Calculated properties

At the PBEsol ΔSCF on r²SCAN+rVV10 geometries level, a surface In atom (bonded to 4 O, and to 2 F of the adsorbate; 1.3 Å below the adsorbate-free surface's top heavy atom) beside reacted MoF6 (turned into F6MoO (with O from the slab, on In and Zn)) on am-InGaZnO$_4$ with a surface OH concentration of 6.9 per nm² (coverage 0.86 per nm²) (remark: its lab check passed, but had no case like this; one small patch, and a learned potential made the glass; the surface is metastable, as it has a lower form; its calibration, in a metal, may not carry over; other products may be lower) shows an In 3d5/2 core-electron binding energy (CEBE) from the adsorbate-free substrate's vacuum level on a scale anchored to one measured line of 449.66 eV.